| compound | system | method | remark | CQ(⁵⁵Mn) [MHz] |
|---|---|---|---|---|
| wurtzite GaN | complex of a Mn dopant on a Ga site and a Ga monovacancy, charge -2, spin 3/2, about Cs symmetry, nucleus: Mn with 4 N at 1.72 to 1.99 Å, part of the defect and with the most spin | PBEsol on HSE06 geometries | not checked against measurements; may be spin-contaminated | 56.4 |